Simulation summary

W-Mo compound W$_{5}$Mo$_{2}$ (Fmmm); rev-vdW-DF2; mean density of states in a window of roughly ±0.2 eV centred on E$_{F}$: 0.542 states/eV per atom
ordered Mg$_{0.5}$Zn$_{0.5}$Sn$_{2}$O$_{5}$ (Amm2), under biaxial strain of -2% in the (001) plane; PET-OMat-S (machine-learned potential); cell volume per atom: 13.3 Å³ per atom
Ta3ReS8 (P-6m2, hexagonal), under 1.5 GPa; PBE+D3(BJ); lattice parameter a: 3.267 angstrom; length of lattice vector c: 23.27 angstrom; ρ: 7.612 g/cm3; avg. NN distance r$_{NN}$: 2.438 angstrom; mean distance between the tantalum site and the 6 closest atoms: 2.455 angstrom
2H-GeC, initialized in the wurtzite phase; HSE06; calculated minimum vertical band gap: 4.003 eV
Ba$_{3}$HfTi$_{2}$O$_{9}$ (barium hafnium titanium oxide) (Cm); MACE-MPA-0 (machine-learned potential); formation enthalpy: -3.32 eV/atom
alpha-CsPbBr$_{3}$; PBE0@PBE; calculated E$_{g}$: 2.88 eV
MgCdSnGeO6 (R3), +3% biaxial strain in the (0001) plane; r2SCAN; average electron effective mass: 0.24 m_e
ordered SnS$_{0.6}$Se$_{1.4}$ (Cm), under biaxial strain of +0.8% in the (010) plane; B3LYP; calculated minimum vertical band gap: 1.742 eV